DFT results

[Co(NH3)6]3+ in water (octahedral, S = 0) was studied in ωB97M-V/SMD//B3LYP-D4 with no outer waters, where its Wiberg bond index between Co and coordinated ammonia equals 0.40.